Simulation summary

Formula, Space group, Case, Functional, Remark, Result
wurtzite gallium mononitride, P6₃mc, "antisite Ga on the N sublattice, S = 3/2 center, net charge +1, symmetry ~C3v", DFT-HSE06, -, net spin on all the Ga atoms 2.00 electrons; net spin on all the N atoms 1.01 electrons
indium gallium zinc oxide, P2/m, "native O interstitial, row-ordered Ga/Zn, charge state +1, S = 1/2, approximate Cs symmetry", DFT-HSE06, the state is in doubt, net spin on all the Ga atoms 0.00 electrons; net spin on all the In atoms 0.01 electrons; net spin on all the O atoms 0.99 electrons; net spin on all the Zn atoms 0.00 electrons
beta-Ga2O3, C2/m, "Mn on Ga's site, charge 0, spin 2, on the Ga site with 6 O at a mean 2.00 Å, about C1 symmetry", PBEsol on HSE06 geometries, -, net spin on all the Ga atoms 0.06 electrons; net spin on all the Mn atoms 3.62 electrons; net spin on all the O atoms 0.33 electrons